First-principles data

1. hexagonal Y$_{3}$ZnIn$_{2}$Al$_{3}$ [#189]: DFT-PBEsol elastic modulus C$_{33}$ 114.5 GPa, elastic modulus C$_{44}$ 64.21 GPa, Poisson's ratio ν$_{H}$ in the Hill approximation 0.260, longitudinal sound speed in the polycrystalline material 4.914 km/s, polycrystalline transverse sound velocity 2.797 km/s, θ$_{D}$ from the mean sound velocity 332.2 K
2. trigonal AlSiTe$_{3}$ [#162], cell parameters taken from InSiTe$_{3}$: rVV10 calculated lowest direct bandgap 0.734 eV
3. tetragonal Zn$_{2}$Pt$_{5}$Cu [#139], cell parameters taken from Mg$_{2}$Pt$_{5}$Cu: r2SCAN+SOC (remark: doubtful) density of states N(E) averaged over approximately E$_{F}$ ± 0.2 eV 0.566 states/eV per atom
4. BaSr3Cu4Sb4 [C2/m]: DFT-HSE06 atomic volume 27.1 A^3/atom
5. Sc3CuNi2 [P4/mmm]: MACE-MPA-0 (machine-learned potential) elastic modulus C$_{44}$ 42.12 GPa, Poisson's ratio ν$_{H}$ in the Hill approximation 0.303, longitudinal sound speed in the polycrystalline material 5.471 km/s, polycrystalline transverse sound velocity 2.907 km/s, θ$_{D}$ from the mean sound velocity 380.6 K
6. cubic ZrRuTe [#216], +2.4% uniaxial strain parallel to [111]: WC strain energy 6.063 meV/atom, uniaxial stress σ (positive in tension) 3.772 GPa
7. rhombohedral Sc$_{2}$AsTe [#166]: DFT-r2SCAN ΔE$_{f}$ -1.53 eV atom⁻¹
8. KAlPH [P63mc]: AM05 atomic volume 20.3 A^3/atom
9. Au2AlGaSSe3 [P1]: DFT-PBEsol ΔE$_{f}$ -0.41 eV atom⁻¹
10. monoclinic Re$_{2}$MoS$_{4}$SeTe [#8]: HSE06+D3(BJ) (remark: doubtful: it includes the strain energy of another functional's geometry) ΔE$_{f}$ -0.57 eV atom⁻¹
11. rhombohedral Mg$_{3}$InAlS$_{6}$ [#160]: rVV10 electron band mass 0.28 m0
12. ScRh2CuB [P4/mmm]: DFT-PBEsol atomic volume 13.2 A^3/atom
13. rhombohedral YFClI [#160]: r2SCAN+D3(BJ) ΔE$_{f}$ -3.02 eV atom⁻¹
14. tetragonal Nb$_{5}$Mo$_{3}$ [#123], (100)-plane biaxial strain: +2%, cell clamped out of plane: WC density of states N(E) averaged over approximately E$_{F}$ ± 0.2 eV 0.851 states/eV per atom
15. tetragonal BeMgSe$_{2}$ [#122]: PET-OMAD-S (machine-learned potential) polycrystalline shear modulus in the Voigt-Reuss-Hill approximation 26.31 GPa, E$_{Hill}$ 68.68 GPa, elastic modulus C$_{11}$ 89.24 GPa, elastic modulus C$_{12}$ 46.95 GPa, elastic modulus C$_{13}$ 47.40 GPa, elastic modulus C$_{33}$ 70.70 GPa
16. trigonal GePb$_{2}$Te$_{3}$ [#164]: PET-OMat-S (machine-learned potential) polycrystalline shear modulus in the Voigt-Reuss-Hill approximation 24.36 GPa, E$_{Hill}$ 60.93 GPa, Poisson's ratio ν$_{H}$ in the Hill approximation 0.251, longitudinal sound speed in the polycrystalline material 3.143 km/s, polycrystalline transverse sound velocity 1.813 km/s, θ$_{D}$ from the mean sound velocity 187.8 K